At the PBEsol level, Hg3STe2 (Imm2) shows an energy of formation of -0.15 eV per atom.
According to r2SCAN+D3(BJ), ordered In0.5Ga0.5S0.75Se0.25 (Cm, no. 8) has an energy of formation of -0.73 eV per atom.
At the HSE06 level, CaRuO3 (R-3c, no. 167) (remark: doubtful: it includes the strain energy of another functional's geometry) shows an energy of formation of -1.85 eV per atom.
At the PBEsol level, Ba2Sn2S5O (I4/mmm, no. 139) shows an energy of formation of -1.20 eV per atom.